rev-vdW-DF2 gives the ZrSSe-on-PtSe2 bilayer, AbC BcA stacked, with the ZrSSe layer ordered S-Zr-Se upward (stacking written from the bottom layer up, anion sites capitalized, lattice mismatch fully accommodated by strain) (remark: not checked against measurements) an electrostatic potential step (vacuum above minus below) of -117.2 mV, an interlayer shear mode of rigid layers of 12.7 cm-1 and an interlayer breathing mode of rigid layers of 29.6 cm-1.

detailed balance with unit sticking on rev-vdW-DF2 gives SiF3CH3/HfSi(210) (Si termination, lattice parameters b < c < a) (remark: this method missed its lab check on binding energies) a log10 of the desorption rate constant in s⁻¹ (200 °C) of 10.6, a log10 of the desorption rate constant in s⁻¹ (300 °C) of 11.4 and a log10 of the desorption rate constant in s⁻¹ (400 °C) of 12.0.

HSE06 ΔSCF on r2SCAN+rVV10 geometries predicts that a C atom (bonded to 3 H and N; one of 2 alike) of intact adsorbed SiMe3(NMe2) on (2×2) adatom and rest-atom reconstruction of bare Si(111) (at a coverage of 0.65/nm²) (remark: not checked against measurements; the real surface's full reconstruction is left out) has a core-level C 1s binding-energy shift (relative to C bonded to 3 H and N in gaseous SiMe3(NMe2)) of 0.41 eV.

RPBE//rev-vdW-DF2 predicts that Si-terminated tetragonal WSi2(112) with 6.4 I per nm² preadsorbed plus a further adsorbed I atom (1.24 nm² surface supercell) (remark: the same calculation in rev-vdW-DF2 missed its lab check on clean surfaces; the surface itself rearranges) has an adsorption energy (negative if bound) of -1.10 eV and a change in adsorption energy from the clean surface (positive if weaker) of 1.25 eV.